First-principles data

compound & space group & case & method & frequency ω at which the normalized cumulative κL reaches 50% [cm^-1] & frequency ω at which the normalized cumulative κL reaches 90% [cm^-1] \\
\hline
BaMgO2 & P3121 & absolute temperature 300 K & DFT (r2SCAN) & 45 & 236 \\
Mg2Ga2Se3S2 & P-3m1 & absolute temperature 300 K & r2SCAN+rVV10 & 64 & 105 \\
Ca3La3(BO3)5 & P63mc & absolute temperature 600 K & DFT (r2SCAN) & 50 & 240 \\
IrBiP & P21/c & absolute temperature 600 K & DFT (r2SCAN) & 58 & 101 \\